{"compound": "YTeI", "space_group": "Pmmn", "method": "SCAN+rVV10", "calculated direct gap E_g,dir [eV]": 1.720}
{"compound": "InAl3N3P", "space_group": "Pm", "method": "sX-LDA", "calculated direct gap E_g,dir [eV]": 0.179}
{"compound": "Al3BN2P2", "space_group": "P-4m2", "system": "+2.4% biaxial strain in the (001) plane", "method": "GW (G₀W₀@PBE)", "calculated direct gap E_g,dir [eV]": 1.619}
{"compound": "Mg2In3GaO8", "space_group": "R-3m", "method": "r2SCAN+D4", "calculated direct gap E_g,dir [eV]": 2.715}
{"compound": "CaYCuS3", "space_group": "C2/m", "method": "HSE06", "calculated direct gap E_g,dir [eV]": 1.631}
{"compound": "MgZnTe2", "space_group": "P-4m2", "system": "+2.4% uniaxial strain along [001]", "method": "PBEsol", "calculated direct gap E_g,dir [eV]": 1.486}
{"compound": "Y2CF2", "space_group": "P-3m1", "method": "PBE0", "calculated direct gap E_g,dir [eV]": 2.844}
{"compound": "YInGe2O7", "space_group": "C2", "system": "-2% biaxial strain in the (001) plane", "method": "PBEsol", "calculated direct gap E_g,dir [eV]": 3.033}